Computed values

* Al(CH₃)₃(ads) on θ-CuAl₂(001) (Al-term., 6.8 I/nm² preadsorbed), 1.46 nm² surface supercell: r2SCAN+rVV10//rev-vdW-DF2 (remark: the same calculation in rev-vdW-DF2 missed its lab check on clean surfaces; the surface itself rearranges; it binds differently on the clean surface) change in adsorption energy from the clean surface (positive if weaker) 0.59 eV
* Si₂Cl₆ adsorbate on the CoSi(100) slab with mixed Co–Si termination and a pre-existing adlayer of 3.4 PF₃ units per nm², 1.17 nm² surface supercell: optB88-vdW//rev-vdW-DF2 (remark: the same calculation in rev-vdW-DF2 missed its lab check on clean surfaces; an adsorbed state may be short-lived) change in adsorption energy from the clean surface (positive if weaker) 0.52 eV